First-principles data

Crystal	System	Theory	Remark	ΔE for filling V_O with ½N₂ (q = 0 → -1, EF = E_CBM, negative if favorable) [eV]	ΔE for filling V_O with ½N₂ (q = +2 → -1, EF = E_CBM, negative if favorable) [eV]
nitrogen incorporated in place of oxygen in a low-density amorphous InGaZnO₄ network (mass density 5.53 g/cm³)	oxygen site, original nearest neighbors: Ga 1.87 Å, In 2.11 Å, In 2.24 Å, In 2.42 Å	HSE06 (relaxed in HSE06)	a learned potential made the glass; not checked against measurements, and a related check on crystals missed; one site in one model	0.31	0.14